First-principles data

r2SCAN run on Ni-site Al at the [1-10] symmetric tilt Σ3 (112) grain boundary in CsCl-type NiAl, most stable site, one antisite atom per 0.80 nm² finished: closest Al-Ni contact of the antisite atom = 2.36 Å, nearest-neighbour Al-Al distance of the antisite atom = 2.56 Å, volume of the Voronoi polyhedron around the Al antisite atom = 12.9 Å³